Computed values

We ran PET-MAD-S 1.6+D3(BJ) (machine-learned potential) on HfCl2Br2 [P2/c] and found that its bulk elastic modulus is 13 GPa.

We ran hybrid DFT (HSE06) on Mg4LaY [F-43m] and found that its DOS near EF (about ±0.4 eV) is 0.803 states/eV per atom.

We ran DFT (PBEsol) on substitutional Si on the C site (next to 2 Ti and 4 Zr) in ZrTi2C3 [I4/mmm] (on 1 of 15 sublattice sites) and found that its energy of substitution is 3.41 eV.

We ran DFT (r2SCAN) on NbNi2Al3 [P4/mmm] and found that its DOS near EF (about ±0.4 eV) is 0.391 states/eV per atom.

When Pt3Cu4 [C2/m] is calculated with DFT (r2SCAN), the cell volume per atom is 13.2 Å³/atom.

When substitutional Rb on the Sr site in SrH4N2 [Fddd] (on 1 of 4 sublattice sites) is calculated with MS0, the largest single-site spin moment (m_max) is 0.136 μ_B.

When ordered Zr0.5Ti0.5S0.5Se1.5 [P1] is calculated with optPBE-vdW, the DOS near EF (about ±0.4 eV) is 0.241 states/eV per atom.

When a neutral H interstitial in Cs2RuCl2Br4 [I4/mmm] (36-atom cell) is calculated with DFT (LDA), the DOS near EF (about ±0.4 eV) is 0.502 states/eV per atom, the spin polarization P close to the Fermi level is -67.79 %, the net spin magnetization integrated over the cell is 7.066 μ_B and the largest single-site spin moment (m_max) is 1.308 μ_B.

When the (110) facet of MgY2Ag [P4/mmm] (10.4 Å thick) is calculated with HISS, the WF is 3.64 eV.

We ran r²SCAN+rVV10 on a neutral Mo antisite on the Se site (site 4 of 4) in ordered MoS0.25SeTe0.75 [Cm] (supercell of 24 atoms) and found that its net spin magnetization integrated over the cell is 2 μ_B and its largest single-site spin moment (m_max) is 1.872 μ_B.

When a two-dimensional crystal of VTe4 is calculated with DFT (r2SCAN) (remark: doubtful: the moment doesn't fit the electron count, so bands are partly filled on this k-mesh), the largest single-site spin moment (m_max) is 1.864 μ_B.

We ran hybrid DFT (HSE06) on the (101) facet of YLF (lithium yttrium fluoride) (9.3 Å thick) (remark: doubtful: the cell's symmetry or starting geometry may have kept it from a lower structure) and found that its ionization potential is 9.50 eV.

We ran DFT (r2SCAN) on the (001) facet of perovskite calcium iridate (7.9 Å thick) and found that its WF is 4.66 eV.

We ran DFT (PBEsol) on the (110) facet of ScNiSn [F-43m] (6.5 Å thick) and found that its WF is 3.89 eV.

We ran SOGGA on Hf substituting for Ca in CaMg3 [P63/mmc] (1 in 12) and found that its DOS near EF (about ±0.4 eV) is 0.624 states/eV per atom.

We ran OFR2 on a neutral Hf vacancy (next to 3 C and 3 N) in HfZrCN [P3m1] (32-atom cell, from the pure elements) (remark: doubtful: it includes the strain energy of another functional's geometry) and found that its E_form is 6.79 eV.

We ran hybrid DFT (HSE06) on a neutral missing Cs atom in CsGdS2 [R-3m] (supercell of 28 atoms) and found that its calculated maximum bandgap in the neighbourhood of the Fermi energy is 2.879 eV, its calculated gap between the highest occupied and lowest unoccupied levels is 0.000 eV, its net spin magnetization integrated over the cell is 48 μ_B and its largest single-site spin moment (m_max) is 6.867 μ_B.

We ran DFT (PBEsol) on a neutral S antisite on the Se site (site 2 of 2) in Ge6S3Se2Te [Cm] (supercell of 36 atoms) and found that its calculated maximum bandgap in the neighbourhood of the Fermi energy is 0.250 eV and its calculated gap between the highest occupied and lowest unoccupied levels is 0.250 eV.

We ran PBEsol+DMFT on substitutional W on the Ni site in FePt2Ni [P4/mmm] (on 1 of 8 sublattice sites) and found that its max. long-lived d moment (PM state) is 2.784 μ_B and its maximum equal-time d-shell moment is 2.951 μ_B.

When the (101) facet of Ru2ZnO6 [P4_2/mnm] (8.1 Å thick) is calculated with DFT (PBEsol), the DOS near EF (about ±0.2 eV) is 0.560 states/eV per atom.

We ran DFT (PBEsol) on a neutral Ga-on-Ag antisite in AgInGa2 [P4/mmm] (32-atom cell, from the pure elements) and found that its E_form is 0.13 eV.

When Ba5Ga [P4/mmm] is calculated with DFT (PBEsol), the DOS near EF (about ±0.4 eV) is 1.385 states/eV per atom.

We ran DFT (PBEsol) on the (100) surface of CaRhBi [Pnma] (14.6 Å film) and found that its DOS near EF (about ±0.2 eV) is 0.557 states/eV per atom.

We ran hybrid DFT (HSE06) on a neutral missing Ca atom in CaLaPd2As2 [P-3m1] (supercell of 24 atoms) and found that its DOS near EF (about ±0.4 eV) is 0.336 states/eV per atom.

When substitutional Pb on the Li site in MgLi3 [Pm-3m] (on 1 of 24 sublattice sites) is calculated with PBEsol+D3(BJ), the DOS near EF (about ±0.4 eV) is 0.436 states/eV per atom.

We ran MS1 on substitutional Mn on the Li site (site 1 of 2) in lithium hexafluoroplumbate(IV) (Li2PbF6) [R3] (on 1 of 8 sublattice sites) (remark: doubtful: the run may have ended in a false, metastable or unconverged electronic or spin state) and found that its net spin magnetization integrated over the cell is 1.999 μ_B and its largest single-site spin moment (m_max) is 2.615 μ_B.

We ran BEEF-vdW on a neutral Zn-on-Pd antisite (site 2 of 4) in Ta2Pd9Zn [P4/mmm] (24-atom cell, from the pure elements) (remark: doubtful: it includes the strain energy of another functional's geometry) and found that its E_form is 1.28 eV.

When Al5P3Sb2 [Imm2] is calculated with PET-OMat-S (machine-learned potential), the isotropic shear modulus μ (Hill approximation) is 37.82 GPa, the Young's modulus E in the Hill approximation is 95.12 GPa, the maximum zone-centre phonon frequency ω_max of the modelled cell is 419.7 1/cm, the νH is 0.258, the estimated Vickers hardness (empirical correlation) is 5.711 GPa and the polycrystalline longitudinal elastic wave velocity vl is 5.978 km s⁻¹.

We ran BEEF-vdW on the (110) facet of Sc3Co2Pd [P4/mmm] (8.9 Å thick) and found that its DOS near EF (about ±0.2 eV) is 0.753 states/eV per atom, its spin polarization P close to the Fermi level is -11.72 % and its largest single-site spin moment (m_max) is 0.753 μ_B.

We ran r²SCAN+SOC on the (010) facet of LaIrAl [Pnma] (8.5 Å thick) and found that its WF is 2.84 eV.

When TeSe2O6 [P21/c] is calculated with PBE0-1/3, the calculated bandgap is 4.08 eV.

We ran TM on a neutral Cu vacancy in CuBSSe [I212121] (32-atom cell, from the pure elements) (remark: doubtful: it includes the strain energy of another functional's geometry) and found that its E_form is 0.13 eV.